Q: What does r2SCANh give for Cu₈In₇CrSe₈S₈ in C2, No. 5?
A: The volume is 22.4 Å³/atom.

Q: What does r2SCAN+U give for the (001) surface of KYMnWO₆ in P2₁, No. 4?
A: The ionization energy is 2.88 eV.

Task: estimate the r²SCAN result for TmZnAl in P6₃/mmc, No. 194.
Answer: volume 19.7 Å³/atom

Q: What does r²SCAN give for Ti2Ta3B6 in Cmmm?
A: The energy of formation is -0.94 eV/atom.

Q: What does r²SCAN give for the (001) surface of Fe₂CoGa₄ in C2/m, No. 12?
A: The adsorption energy of whole NH3 in r2SCAN is -0.77 eV.

Task: estimate the r2SCAN+rVV10 result for RuGa₁₅Bi₈P₈ in C2, No. 5.
Answer: bulk modulus 64 GPa

Measurements on BaTiO3 (P4mm) find a band gap of 3.2 eV (tetragonal, approximate).
Q: What does HSE06 give for tetragonal BaTiO₃ in P4mm, No. 99?
A: The calculated band gap is 3.31 eV.

Task: estimate the RPBE result for Sr₃Cu₈Sn₄ in P6₃mc, No. 186 (remark: +0.56 eV and +0.85 eV on other faces).
Answer: adsorption energy of H less that of O by RPBE 1.07 eV

Q: What does r2SCAN+U give for BaCrReO₆ in P312, No. 149?
A: The bulk modulus is 96 GPa.

Q: What does HSE06 give for Hg₂Ge₂AsP₃ in C2, No. 5?
A: The net moment is 0.00 μB/atom.

Measurements on ScSi (Cmcm) find a band gap of 0 eV (metallic, no gap).
Task: estimate the revTPSS result for CrB-type ScSi in Cmcm, No. 63.
Answer: calculated band gap 0.00 eV

Q: What does r²SCAN give for Fe5NiGa6 in Cmmm?
A: The density is 8.19 g/cm³, the energy above competing phases is 69 meV/atom, the cohesive energy is 3.86 eV/atom and the states at Fermi level is 0.32 per eV per atom.